Calculated properties

1. layered LiCoO₂: HSE06 net magnetization 0.00 Bohr magnetons per atom